{"formula": "Hf2Pd9Ga", "sg": "P4/mmm", "xc": "r2SCAN", "permittivity at 633 nm (ε1)": 16, "permittivity at 633 nm (ε2)": 37}
{"formula": "La3Pd4Cu2", "sg": "C2/m", "xc": "r2SCAN", "permittivity at 633 nm (ε1)": 6.2, "permittivity at 633 nm (ε2)": 15}
{"formula": "Ca3LaPt8", "sg": "P3m1", "xc": "r2SCAN", "permittivity at 633 nm (ε1)": -2.9, "permittivity at 633 nm (ε2)": 19}
{"formula": "RuRhZnSi", "sg": "F-43m", "xc": "r2SCAN", "permittivity at 633 nm (ε1)": 4.0, "permittivity at 633 nm (ε2)": 12}
{"formula": "LiTi2O4", "sg": "P2/m", "xc": "r²SCAN+U", "permittivity at 633 nm (ε1)": 2.8, "permittivity at 633 nm (ε2)": 0.67}
{"formula": "CaPt", "sg": "P63/mmc", "xc": "r2SCAN", "permittivity at 633 nm (ε1)": 0.05, "permittivity at 633 nm (ε2)": 5.1}
{"formula": "CeHf2N4", "sg": "Cmcm", "xc": "r2SCAN", "permittivity at 633 nm (ε1)": 12, "permittivity at 633 nm (ε2)": 14}
{"formula": "YNiRhIn", "sg": "F-43m", "xc": "r2SCAN", "permittivity at 633 nm (ε1)": -1.4, "permittivity at 633 nm (ε2)": 14}
{"formula": "HfRh2Au", "sg": "P4/mmm", "xc": "r2SCAN", "permittivity at 633 nm (ε1)": 22, "permittivity at 633 nm (ε2)": 22}
{"formula": "Tb2ReC2", "sg": "Pnma", "xc": "r2SCAN", "permittivity at 633 nm (ε1)": 5.2, "permittivity at 633 nm (ε2)": 14}
{"formula": "Y4Ni2Ru", "sg": "C2/m", "xc": "r2SCAN", "permittivity at 633 nm (ε1)": 1.9, "permittivity at 633 nm (ε2)": 18}
{"formula": "YCu4Al", "sg": "Cmmm", "xc": "r2SCAN", "permittivity at 633 nm (ε1)": -11, "permittivity at 633 nm (ε2)": 7.5}
{"formula": "TiCrMn2", "sg": "P4/mmm", "xc": "r2SCAN", "permittivity at 633 nm (ε1)": 2.3, "permittivity at 633 nm (ε2)": 14}
{"formula": "Y3Cu4Sn2Si2", "sg": "Immm", "xc": "r2SCAN", "permittivity at 633 nm (ε1)": 3.7, "permittivity at 633 nm (ε2)": 21}
{"formula": "Sc5Mg2Pd2Au", "sg": "P4/mbm", "xc": "r2SCAN", "permittivity at 633 nm (ε1)": -6.1, "permittivity at 633 nm (ε2)": 17}
{"formula": "HoGa3", "sg": "R-3m", "xc": "r2SCAN", "permittivity at 633 nm (ε1)": -17, "permittivity at 633 nm (ε2)": 36}